| Crystal | Space group | Method | E_form [eV per atom] |
|---|---|---|---|
| Y2CrO6 | Pnma | r2SCAN meta-GGA | -3.04 |
| Ti5AlGeSi8 | Amm2 | r2SCAN meta-GGA | -0.53 |
| LaScN2 (lanthanum scandium nitride) | R-3m | r2SCAN meta-GGA | -1.66 |
| ThHf2N4 | Cmcm | r2SCAN meta-GGA | -1.90 |